First-principles data

crystal; space group; system; method; remark; result
BAs (F-43m) with Se on 3.12% of the As sites (1.1×10²¹ cm⁻³); -; periodic array of neutral dopants, at the undoped r2SCAN lattice, no spin-orbit coupling; HSE06 on r2SCAN geometries; this method missed its lab check; "calculated energy gap change of the dopant-free host with an equal number of excess electrons in a homogeneous neutralizing background -0.030 eV; optical mass of the pristine host at the same free-electron density with compensating jellium 0.366 mₑ; intraband plasma frequency of the pure host at equal electron doping with a homogeneous neutralizing background 2.07 eV"
Si0.5Ge0.5(100)(2×1) with two H per dimer (one on each atom); -; etch step (*Ge)(*Si)(*SiH)GeH + H2O(g) → (*Si)(*SiH)GeH(OH) + *GeH (H2O breaking the Ge-Ge back bond), bond cleavage at the Ge initially bound to H (1.54 Å), Si (2.40 Å), Si (2.46 Å) and Ge (2.44 Å), the broken bond being 2.44 Å long, 1.22 nm² cell; r2SCAN+rVV10; one random arrangement of the alloy; "Ge-O distance at the transition state (a bond that the reaction forms) 1.93 Å; Ge-H distance at the transition state (a bond that the reaction forms) 1.82 Å; oxygen–hydrogen separation in the transition state for the bond that breaks 1.19 Å; TS bond distance of the Ge–Ge bond cleaved in the reaction 3.44 Å; lower limit on the imaginary-mode frequency νi at the saddle point 674 cm⁻¹"
hydroxylated bixbyite In2O3(111) surface with 3.4 bridging OH groups per nm²; -; "C atom (in C2H5O; bonded to 3 H and C) of the adsorbed product of the step OH* + EtOH → OEt* + H2O, θ = 0.56 nm⁻²"; r2SCAN ΔSCF on r2SCAN+rVV10 geometries; the product may have lower forms; binding energy Eb of the carbon 1s level with respect to the vacuum level of the surface without adsorbates (calibrated to one measured line) 289.21 eV
the reaction SiF2* → SiF* + F* on Si/Ti-terminated C54-TiSi2(131) (axes a < b < c); -; -; RPBE//rev-vdW-DF2; not checked against measurements; energy of reaction with all species adsorbed separately -0.43 eV
gaseous BFCl; -; name: chlorofluoroboron; binary-encounter-Bethe (BEB) theory on G0W0 levels//ωB97X-D3(BJ); not checked against measurements; "rate coefficient for ionization by electron impact (Maxwell–Boltzmann distribution, k_BT_e = 2 eV) 1e-16 m³/s; rate coefficient for ionization by electron impact (Maxwell–Boltzmann distribution, k_BT_e = 3 eV) 9.1e-16 m³/s; rate coefficient for ionization by electron impact (Maxwell–Boltzmann distribution, k_BT_e = 5 eV) 6.5e-15 m³/s; rate coefficient for ionization by electron impact (Maxwell–Boltzmann distribution, k_BT_e = 10 eV) 3.7e-14 m³/s"
amorphous In-Ga-Zn oxide (In:Ga:Zn = 5:1:6); -; "O atom (neighbours Zn at 2.03 Å (which has 4 O), In at 2.10 Å (5 O), In at 2.11 Å (6 O), In at 2.17 Å (6 O); 3.94 Å from the defect) at an O vacancy with one H 2.7 Å away (charge -1; as H on metal; the missing O was bonded to 1 In and 3 Zn; the metals nearest to the vacant site are Zn at 1.6 Å, Zn at 1.8 Å, In at 2.0 Å, Zn at 2.2 Å and Zn at 3.1 Å)"; r2SCAN ΔSCF; "not checked against measurements; a learned potential made the glass; it may ionize in a larger cell; metals trap two of the electrons, and in HSE06 such forms are almost never as stable as charge +1; without the cell's charged background, about 0.2 eV higher per unit of positive charge"; core-electron binding energy shift ΔCEBE of O 1s from the O mean in the defect-free film -0.12 eV
the gas-phase abstraction Co(Me-amd)2 + CH3 → Co(CH3NC(CH3)NCH2)(Me-amd) + CH4; -; Me-amd: N,N'-dimethylacetamidinate; r2SCAN-D4//ωB97X-D3(BJ); the same calculation in ωB97M-V missed its lab check on activation energies; ΔH‡ (298 K, triplet path, vs. separated reactants) 13.8 kJ mol⁻¹
ordered Hf0.5Zr0.5O2; #7; v(O)-Sc(Hf) complex, polar orthorhombic phase, Hf and Zr in alternate (001) planes, charge +2, spin 1/2, on the O site with 2 Hf and 1 Zr at a mean 2.11 Å, about C1 symmetry, nucleus: O with 2 Zr at 2.17 to 2.27 Å and 1 Sc at 2.24 Å, with the most spin; PBEsol on HSE06 geometries; -; "¹⁷O A_iso -22.9 MHz; axial component of the ¹⁷O hyperfine tensor, (A∥ − A_iso)/2 -82.5 MHz; ¹⁷O NQCC -8.26 MHz; ∫(ρ↑ − ρ↓) dV over the atom's Voronoi cell 0.556 electrons"
zinc-blende aluminum antimonide; -; Si(Sb) defect, in the q = -1 charge state; PBEsol (partly with r2SCAN force constants) + T-matrix; "not checked against measurements; the defect's scattering is probably a little low; a charged defect's resonance can depend on the cell's size"; lowest resonance frequency in phonon scattering from the phase shifts, including broad resonances 2.8 THz
α-alumina; -; Y(Al)-C(O) complex, charge +3, spin 1/2, about C1 symmetry, nucleus: O with 1 C at 1.40 Å and 3 Al at 1.94 to 2.11 Å, 1.4 Å from the atom with the most spin; DFT-HSE06; -; p-projected spin magnetization within the atom's PAW sphere 0.059 electrons
ζ-niobium pentoxide; -; Bi(Nb) defect; r2SCAN with HSE06 band edges; a further charge may be stable; "highest stable charge q 1 e; lowest stable charge state q -2 e"
gas-phase ligand exchange Ga(CH3)3 + Al(N(CH3)2)3 → Ga(N(CH3)2)(CH3)2 + Al(N(CH3)2)2(CH3); -; -; ωB97X-D3(BJ); -; "entropy of reaction at 298 K and 1 bar 13.3 J/(mol K); zero-point energy correction to the reaction enthalpy 1.2 kJ mol⁻¹"